{"formula": "amorphous InGaZnO4", "case": "O atom (bonded to 1 In, 2 Ga and 1 Zn; 2.64 Å from the defect) at interstitial H (charge -1; as H on metal; nearest metals Ga at 1.7 Å, Zn at 1.8 Å, Ga at 2.9 Å, Zn at 2.9 Å and Ga at 3.2 Å)", "xc": "LAK on r2SCAN geometries", "remark": "such values missed their lab check; a learned potential made the glass; usually not the lowest form at this charge", "C_Q(¹⁷O) [MHz]": -2.84}
{"formula": "TiSi2", "sg": "Fddd", "case": "free-standing 0.64 nm thick (001) film, with a the shortest axis and c the longest, 3 atomic layers, with 5.1 H atoms/nm² adsorbed in an ordered layer on the top face, 300 K, current along [1-10]", "xc": "PBEsol on rescaled r2SCAN geometries", "remark": "not checked against measurements", "ballistic conductance per width G/W at -0.2 eV relative to the Fermi level [G₀/nm]": 3.85, "ballistic conductance per width G/W at -0.1 eV relative to the Fermi level [G₀/nm]": 3.26, "ballistic conductance per width G/W at +0.1 eV relative to the Fermi level [G₀/nm]": 3.41, "ballistic conductance per width G/W at +0.2 eV relative to the Fermi level [G₀/nm]": 4.57}
{"formula": "an isolated pair of neutral Mg and Fe atoms", "case": "lowest electronic state found, the interaction energy over the bare nuclei's repulsion", "xc": "scalar-relativistic r2SCAN", "remark": "not checked against measurements", "Coulomb screening factor for atoms 1 Å apart": 0.0125, "Coulomb screening factor for atoms 1.1 Å apart": 0.00866, "Coulomb screening factor for atoms 1.2 Å apart": 0.00608, "Coulomb screening factor for atoms 1.3 Å apart": 0.00435, "Coulomb screening factor for atoms 1.4 Å apart": 0.00317, "Coulomb screening factor for atoms 1.5 Å apart": 0.00235}
{"formula": "cubic Ni₃Si", "sg": "Pm3̄m, no. 221", "case": "O interstitial defect (Oᵢ)", "xc": "LAK + defect scattering theory", "remark": "not checked against measurements", "Δρ_0/c in the dilute limit [μΩ cm per at.%]": 47.4}